Ga₂Cu₂ScMg [P3̄m1, No. 164], (112̄0) facet, slab thickness = 10.6 Å by HISS+SOC → computed energy band gap 0.00 eV
Mn₂PbCl₆ [P3̄1m, No. 162], (101̄1) facet, slab thickness = 12.4 Å by HSE12s → electron affinity χ 3.35 eV
Ga₄AgCuAs₂Te₄ [C222, No. 21] by MS2 (remark: doubtful: it includes the strain energy of another functional's geometry) → formation energy per atom -0.25 eV/atom
NbTi₄HfN₆ [P3m1, No. 156], neutral Hf on the Ti site (Hf_Ti) (site 1 of 4), supercell size: 48 atoms by LDA → electronic density of states near the Fermi level (within about 0.4 eV) 0.410 states/eV per atom
In₂PAs [Pmn2₁, No. 31], (100) facet, slab thickness = 10.6 Å by HSE06 → electron affinity χ 3.89 eV
Ga₄Rh₂IrSr [R3̄m, No. 166], Ba on the Sr site (Ba_Sr), 1-in-4 replacement by HSE06 → electronic density of states near the Fermi level (within about 0.4 eV) 0.306 states/eV per atom
AlGa₄N₃P₂ [C2, No. 5], (100) facet, slab thickness = 3.8 Å by r²SCAN (remark: doubtful: it includes the strain energy of another functional's geometry) → surface energy σ 1.65 J m-2
Co₃Ru₂, film, in (100) orientation,, approximately 11 Å thick, {211} in cubic notation by r²SCAN → computed energy band gap 0.00 eV
MoW₂Nb₂ [Fmm2, No. 42], (110) facet, slab thickness = 6.5 Å by PET-OMat-S (machine-learned potential) → surface energy σ 2.90 J m-2
InGaAl2P4 [I-42m], (100) surface, 13.9 Å film by HSE12 → computed direct gap Eg,dir 2.268 eV
Fe₂BiScO₆ [Amm2, No. 38], neutral Sc on the Fe site (Sc_Fe), 30-atom simulation cell, with respect to the elemental phases by GGA-PBEsol (remark: not the ground state) → formation energy E_f -5.75 eV
Al₅Mn [P6₃22, No. 182] by LDA → electronic density of states near the Fermi level (within about 0.4 eV) 0.428 states/eV per atom
AlSb (aluminum antimonide), Cl on the Sb site (Cl_Sb), 1-in-16 replacement by GGA-PBEsol → ΔE_sub 1.26 eV
RhTaBaO₆ [P312, No. 149], (112̄0) facet, slab thickness = 10.5 Å by HSE06 → largest single-site spin moment (m_max) 0.696 μB
RhPCl2, Te substituting for P in a sheet, 1 in 9 by r²SCAN → ΔE_sub 1.73 eV
IrMgP [Pnma, No. 62] by r²SCAN → electronic density of states near the Fermi level (within about 0.4 eV) 0.301 states/eV per atom